trigonal Al3PAsSb (P3m1) by M11-L => harmonic mean of the directional hole effective masses 0.353 m_e
BaSrCaS3 (C2/m) by r²SCAN+D4 => harmonic mean of the directional hole effective masses 0.580 m_e, largest normal-mode wavenumber at the simulation cell's Brillouin-zone center 289.0 cm⁻¹, E_mix (ref. Ba2CaS3 and Sr2CaS3, both P-3m1) 15.15 meV per atom
BeMgZn2Te4 (P-42m) by DFT-PBEsol => harmonic mean of the directional hole effective masses 0.333 m_e, Voigt–Reuss–Hill shear modulus 21.80 GPa, Young's modulus (Voigt–Reuss–Hill average) 56.86 GPa, largest normal-mode wavenumber at the simulation cell's Brillouin-zone center 419.8 cm⁻¹, E_mix (ref. BeZn3Te4 and BeMg3Te4, both P-43m) 13.90 meV per atom, νH 0.304
triclinic Po3SeS5 (P1) by optB86b-vdW => harmonic mean of the directional hole effective masses 0.297 m_e
monoclinic YNbO4 (P21/c) by MVS => harmonic mean of the directional hole effective masses 3.520 m_e
tetragonal Ag2CdI4 (P-42m) by optB88-vdW => harmonic mean of the directional hole effective masses 0.641 m_e, Voigt–Reuss–Hill shear modulus 5.06 GPa, Young's modulus (Voigt–Reuss–Hill average) 13.91 GPa, stiffness matrix element C11 21.17 GPa, stiffness matrix element C12 14.61 GPa
rhombohedral Al2B3P4As (R3m) by DFT (LDA) => harmonic mean of the directional hole effective masses 0.390 m_e
rhombohedral MgTiO3 (R32) by DFT-r2SCAN (remark: doubtful) => harmonic mean of the directional hole effective masses 1.677 m_e
triclinic Cs2Zn3Zr2S8 (P-1) by DFT-PBEsol (remark: doubtful) => harmonic mean of the directional hole effective masses 0.631 m_e
trigonal InGaBP3 (P3m1) by DFT-PBEsol (remark: doubtful: the gap is so narrow that the bands may be inverted) => harmonic mean of the directional hole effective masses 0.190 m_e
monoclinic ordered Al1.5Ga0.5PBi (C2) by DFT-r2SCAN => harmonic mean of the directional hole effective masses 0.198 m_e, E_mix (ref. Al2PBi and Ga2PBi, both I-42d) 2.640 meV per atom
CsLiZnTe2 (P3m1) by MVS => harmonic mean of the directional hole effective masses 0.617 m_e
monoclinic InGaAlP2As (Cm) by vdW-DF3-opt1 => harmonic mean of the directional hole effective masses 0.160 m_e
rhombohedral Na2CaGeCl6 (R3) by DFT (LDA) => harmonic mean of the directional hole effective masses 3.217 m_e
monoclinic NaHgI3 (C2/m) by DFT-r2SCAN => harmonic mean of the directional hole effective masses 0.672 m_e
tetragonal ordered KMg0.5Cd0.5Sb (P-4m2) by DFT-PBEsol (remark: doubtful) => harmonic mean of the directional hole effective masses 0.210 m_e